With r2SCAN+U, we obtain for the rubidium barium chromium fluoride RbBaCrF6 (Imma, orthorhombic) an opposite-spin valence band edge below the VBM of 1.46 eV and an absolute difference between majority- and minority-spin CBM energies of 1.34 eV.